Calculated properties

1. Y₂Cu₂O₅ [Pnma, no. 62], Au at the Cu position (Au_Cu) (4-fold site), 1 in 8: HISS calculated widest gap near the Fermi level 2.544 eV, calculated gap between filled and empty levels 0.063 eV
2. TlAlI4 [P21/c], neutral I vacancy (site 2 of 4), 24-atom cell: DD-r2SCANH calculated widest gap near the Fermi level 2.907 eV, calculated gap between filled and empty levels 2.907 eV, net spin moment of the cell 1 μB, largest spin moment on one atom 0.324 μB
3. In₂Ga₂Se₃Te [Pm, no. 6], neutral vacant Se site (Vac_Se) (site 2 of 6), 32-atom cell: HSE06+D3(BJ) calculated widest gap near the Fermi level 0.786 eV, calculated gap between filled and empty levels 0.786 eV
4. Mg₂Zn₄S₅Te [P3, no. 143], Al at the Mg position (Al_Mg) (4-fold site), 1 in 6: HSE06 calculated widest gap near the Fermi level 3.121 eV, calculated gap between filled and empty levels 0.000 eV
5. PbCd₃Se₃Te [Pmm2, no. 25], neutral Pb antisite on the Cd site (Pb_Cd) (next to 2 Se and 2 Te), 32-atom cell: HSE06 calculated widest gap near the Fermi level 1.728 eV, calculated gap between filled and empty levels 1.728 eV
6. calcium orthostannate [Pbam, no. 55], Ba at the Ca position (Ba_Ca), 1 in 8: HSE06 calculated widest gap near the Fermi level 4.210 eV, calculated gap between filled and empty levels 4.210 eV [measured: undoped Ca2SnO4 (Pbam): band gap = 5.05 eV]
7. Cd₃InAlO₆ [R3m, no. 160], neutral vacant Cd site (Vac_Cd) (site 1 of 3), 33-atom cell: PBE0-1/3 calculated widest gap near the Fermi level 0.581 eV, calculated gap between filled and empty levels 0.243 eV, net spin moment of the cell 2 μB, largest spin moment on one atom 0.724 μB
8. Cd₇HgSe₇Te [Cm, no. 8], neutral vacant Se site (Vac_Se) (site 6 of 7), 32-atom cell: ωB97X calculated widest gap near the Fermi level 5.401 eV, calculated gap between filled and empty levels 5.401 eV